- Hf3ZrO (Cm): DFT (r2SCAN) resistivity times mean free path along worst axis 41.7 ×10⁻¹⁶ Ω m²
- Ba2PdP3 (P21/c): r2SCAN+rVV10 resistivity times mean free path along worst axis 92.1 ×10⁻¹⁶ Ω m²
- Fe$_{2}$Pt$_{6}$Rh (C2/m): DFT (r2SCAN) resistivity times mean free path along worst axis 14.9 ×10⁻¹⁶ Ω m², spin polarisation of current 36 %
- AlAuPdZr (P6$_{3}$mc): DFT (r2SCAN) resistivity times mean free path along worst axis 21.5 ×10⁻¹⁶ Ω m²